RuTeSe (#198)
functional: derived from AMSET without the carriers' screening of phonons (r2SCAN's bands fitted to HSE06's, with spin-orbit coupling), and from the phonons' Boltzmann equation (r2SCAN)
figure of merit zT at 600 K and optimal hole doping, with κl scaled from its 300 K value: 0.316

Sr2ZnAl (R3m)
functional: r2SCAN
cell volume per atom: 36 Å^3/atom

hexagonal InGaO3 (P63/mmc)
functional: r2SCAN+rVV10
interband spacing to the next-higher band at the electron band edge: 2.38 eV
minimum splitting between the top two valence bands near the VBM: 0.02 eV
lowest hole effective mass in any crystal direction: 1.50 m0
mh* along the heaviest direction: 4.08 m0
magnitude of the exchange splitting of the valence band edge: 0.00 eV
energy separation between the highest and second-highest valence bands at the VBM k-point: 0.30 eV

Cu3AsO4 (#121)
functional: r2SCAN
net magnetic moment μ: 0.0 μ_B/atom

CsNO3 (#59)
functional: r2SCAN
formation energy per atom: -1.1 eV atom⁻¹
experiment: CsNO3 (P31): formation enthalpy -506 kJ/mol (298 K)

ZnGeAsP (#9), temperature: 300, bands: hse06, carriers: holes, doping: 19
functional: perturbation theory (r2SCAN)
ε∞ used in AMSET: 11.8

Ba3InN (#127)
functional: r2SCAN
bulk modulus B: 32 GPa

γ''-NbNi3 (I4/mmm)
functional: phonons alone in r2SCAN, at 300 K
r2SCAN electron mean free path at 300 K, including any spin-orbit correction: 12.9 nm
resistivity due to electron-phonon scattering at 300 K: 11.03 μΩ·cm

MgBeTe2 (#122), temperature: 300, mass of: Mg, mass: 112.4
functional: Boltzmann equation in r2SCAN+rVV10, with Mg's mass set to 112.4
orientation-averaged phonon thermal conductivity at 300 K from the Boltzmann transport equation using r²SCAN and a modified mass for one element: 7.34 W/mK
r2SCAN Boltzmann-transport lattice thermal conductivity κl along the best-conducting direction at 300 K after mass substitution on one element: 7.76 W/mK
r2SCAN BTE phonon thermal conductivity κph in the direction of poorest heat conduction at 300 K, with one element assigned a different mass: 6.49 W/mK
ratio of κph along the most conductive direction to that along the least conductive at 300 K with one element assigned a different mass (Boltzmann transport, r²SCAN meta-GGA): 1.19
isotopically pure average lattice thermal conductivity at 300 K (r2SCAN, BTE, one element's mass changed): 7.70 W/mK
mean fractional linewidth ⟨Γ/ω⟩ at T = 300 K from the phonon BTE (r2SCAN, one element assigned a different mass): 0.70 %

Cu2SiSe3 (Cc)
functional: r2SCAN
r2SCAN-BTE κl ∥ a at 300 K: 3.56 W/mK
r2SCAN lattice thermal conductivity κL in the b direction at 300 K from the phonon Boltzmann equation: 3.61 W/mK
lattice thermal conductivity along the c axis at 300 K (BTE, r2SCAN): 3.79 W/mK
MFP below which phonons contribute 50% of κ_lat at 300 K (r²SCAN, BTE): 139.5 nm
isotopically pure average lattice thermal conductivity at 300 K (r2SCAN, BTE): 3.63 W/mK
4ph share of heat-carrying phonon scattering at T = 300 K in r2SCAN: 13.49 %

Ti4InAlN2 (Pmma)
functional: r2SCAN
formation energy per atom: -1.2 eV atom⁻¹

SrNi2Ir3 (#191), wavelength: 633, thickness: 10
functional: PBEsol, from the optical spectrum
plasma frequency ωp of the free electrons: 4.72 eV

MgZr4N5 (#87)
functional: r2SCAN
spectral width of the transparent region above the lowest plasmon frequency: 0.66 eV
photon-energy span of the hyperbolic band: 0.00 eV
C* (CIE L*C*h): 50
lightness in CIE L*a*b* colour space: 86
redness (a*): -8
b* value: 50

Nd2N (#166)
functional: r2SCAN
rigidity modulus: 20 GPa
Young's modulus of elasticity: 54 GPa

ordered In0.5GaAl0.5O3 (#33)
functional: r2SCAN
formation energy per atom: -2.3 eV atom⁻¹

LiSb4Te7 (P-3m1), wavelength: 633, thickness: 10
functional: r2SCAN+rVV10
minimum ħω_p over polarizations: 1.00 eV
median-to-maximum ratio of the plasma frequencies along the three principal axes: 1
reflectivity at 633 nm: 61 %
localized surface plasmon resonance quality factor −ε1/ε2 at 633 nm: 0.00
lightness in CIE L*a*b* colour space: 83
redness (a*): 0.00

Rb2HgAsI6 (#225)
functional: r2SCAN+rVV10
net magnetic moment μ: 0.0 μ_B/atom

m-LaNbO4
functional: HSEsol, of the electrons alone, at long wavelengths
refr. index: 2.069
refractive index anisotropy (Δn): 0.100
experiment: refractive index 2.2 (at 589 nm, greatest principal value)

SrCaSi (Pnma)
functional: r2SCAN+U
formation energy per atom: -0.5 eV atom⁻¹

Al2SiTe (I-42d), temperature: 600, carriers: electrons, doping: 19
functional: r2SCAN's bands with HSE06's correction to the gap (with spin-orbit coupling)
calculated band gap including spin-orbit coupling: 1.47 eV

As2OS2(001) surface (#129)
functional: r2SCAN+rVV10
remark: perhaps lowered by a distortion
surface energy: 0.3 J m-2

RbZnAuS2 (Cmme)
functional: r2SCAN
mass density: 5.42 g/cm³
E_hull (compound itself excluded from the hull): 15 meV per atom
cohesive energy: 3.22 eV atom⁻¹

In11S16(113) surface (#115)
functional: r2SCAN
surface energy: 0.4 J m-2

ordered ZnSe0.25S0.75 (#160)
functional: Boltzmann equation in the hybrid HSE06
wave-like tunneling fraction of κL at 300 K from the Boltzmann transport equation with HSE06: 2.00 %
κL,max/κL,min at 300 K (HSE06, BTE): 1.13
lattice contribution to the thermal conductivity at 300 K, minimized over direction (Boltzmann equation, HSE06 hybrid functional): 16.68 W/mK
HSE06 average phonon linewidth-to-frequency ratio at 300 K: 1.7 %
direction-averaged lattice thermal conductivity κ_lat at 300 K from the HSE06 phonon BTE: 18.13 W/mK

Sr2CuGeSi2(110) surface (#69)
functional: r2SCAN
surface energy: 1.0 J m-2

Sr4Nb3O10 (I4/mmm)
functional: r2SCAN+rVV10, for the best-conducting or the mean polarisation
lowest plasmon energy for the most conductive or the average polarisation: 2.05 eV

MgTaIr2 (#139)
functional: r2SCAN
bulk modulus B: 241 GPa

CsScW2O8 (P-3m1), (10-12) surface
functional: r2SCAN
surface energy: 0.3 J m-2

SrZnOSe (#186), temperature: 300
functional: Boltzmann equation in PET-MAD, on a structure that the potential relaxed and DFT didn't
wave-like tunneling fraction of κL at 300 K from the Boltzmann transport equation with a machine learning potential: 1.42 %
proportion of heat-carrying phonon scattering due to 4-phonon interactions at 300 K (Peierls-Boltzmann equation, machine-learning force field): 9.2 %
MLIP-BTE mean free path Λ50 at 50% thermal conductivity accumulation at 300 K: 19.5 nm
MLIP lattice thermal conductivity in the a direction at 300 K from the phonon BTE: 5.95 W/mK
MLIP-BTE κl ∥ b at 300 K: 5.95 W/mK
lattice contribution to the c-axis thermal conductivity at 300 K from Boltzmann transport theory with a machine learning potential (MLP): 3.54 W/mK

Ag2HgSiSeS3 (Pc)
functional: r2SCANh
calculated bandgap energy: 1.9 eV

Hf2CuSi4 (#63)
functional: r2SCAN
room-temperature resistivity: 24 μΩ·cm

Ni9SiSb2 (#164)
functional: r2SCAN
cell volume per atom: 12 Å^3/atom